formula  space group  method  bulk modulus [GPa]
As1 Ca2 Rh2  C2/c, no. 15  DFT (r2SCAN)  81